CdAs (Pbca); r²SCAN+D4; zero-field NQR frequency ν_NQR of ⁷⁵As 59.3 MHz